DFT results

We ran GGA-PBEsol on Au2Ag8InSb (C2/m) and found that its highest Γ-point phonon frequency of the simulation cell is 163.4 1/cm.